Mo at the Σ27 (115)[1-10] symmetric tilt grain boundary in fcc Cu, 1.0 solute atoms per nm² | r²SCAN (remark: this method missed its lab check; may depend on the cell's size) | solute segregation energy from its most stable site in bulk Cu to the most favourable segregation site (negative for exothermic segregation): -0.46 eV